Computed values

the aqueous cleavage of the Si-N bond of SiF3-N(SiH3)2 (a cluster model of silicon nitride) by HF (1 further explicit water, etchant at 1 mol/L, associative path) was studied in PBE0-D3(BJ)/SMD//B3LYP-D4 (remark: this method missed its lab check; no saddle was found, so a constrained structure stands in for it), where its free energy of the Si–N bond-breaking transition state TS4 relative to the isolated reactants at 25 °C equals 10.0 kJ/mol.